crystal, symmetry, method, result, observed
ZrTa2MoSi8, C222, DFT-PBE, mass per unit volume 7.180 g/cm^3; nearest-neighbor distance averaged over all atoms 2.557 Å; length of lattice vector a 8.501 Å; cell length b 8.721 Å; lattice parameter c 4.827 Å; average distance from the Ta site to its 14 nearest neighbors 2.891 Å, -
Nb, Im-3m, DFT-PBE, "second-order elastic constant C44 19.82 GPa; Hill-averaged Poisson ratio 0.414; polycrystalline P-wave velocity 5.009 km s⁻¹; speed of sound (shear waves, polycrystal) 1.922 km s⁻¹; θ_D from the mean sound velocity 247.3 K", "C44 = 29 GPa (bcc, single crystal, 300 K, adiabatic), Poisson's ratio = 0.397 (bcc, 298 K), longitudinal speed of sound = 5068 m/s (293 K), transverse speed of sound = 2092 m/s (293 K), Debye temperature = 275 K (bcc, calorimetric, approximate)"